DFT results

PBEsol0 predicts that antiperovskite Na₃OCl has a calculated width of the largest electronic gap close to EF of 4.223 eV and a calculated gap between the highest occupied and lowest unoccupied levels of 4.223 eV.
rev-vdW-DF2 predicts that Hg substituting for Sb in Ge2SbGaTe5 in P3m1 (1 in 4) has a substitution energy of 0.37 eV.